HSE06 run on IrSbS [Pmn21], (100) surface, 3.8 Å film finished: calculated band gap Eg = 0.65 eV
PBE run on rhombohedral MgScGaO₄ [R3m], (11-20) facet, 6.6 Å film finished: calculated smallest valence-to-conduction band gap at the same k-point = 3.251 eV
PBEsol run on ordered In₀.₅Ga₀.₅Bi, thin (001)-oriented layer, about 15 Å thick (remark: doubtful) finished: DOS near EF (about ±0.2 eV) = 0.361 states/eV per atom
PBEsol run on zinc-blende Sn₀.₅Ge₀.₅, (110) facet, 8.8 Å film, hydrogen-capped (remark: doubtful: it includes the strain energy of another functional's geometry) finished: surface energy referenced to the bulk and molecular H₂ = 0.321 J/m²